Q: What does r2SCAN give for a neutral Si-on-Pt antisite defect in platinum gallium silicide (Pt4GaSi) (#123) (24-atom supercell)?
A: The average nearest-neighbor outward relaxation at the defect site is -0.017 Å and the largest atomic shift in the host crystal is 0.134 Å.